Simulation summary

Q: What does ωB97X-D3(BJ) give for gaseous VCl3(OSiMe3)⁺ (singlet, cation of: trichloro(trimethylsiloxo)vanadium)?
A: The Hirshfeld charge on the V atom is 0.52 e, the Hirshfeld charge on each Cl atom is 0.06 e and the Hirshfeld charge on the trimethylsiloxo ligand is 0.32 e.